Task: estimate the r2SCAN result for ordered Sn0.5Ge0.5Te (Cm, No. 8).
Answer: a 7.885 Å, b lattice parameter 4.333 Å, length of lattice vector c 7.521 Å, theoretical density 6.086 g/cm^3, mean distance to the closest neighbouring atom 2.880 Å and mean interatomic distance between tellurium and its 6 nearest neighbouring atoms 3.139 Å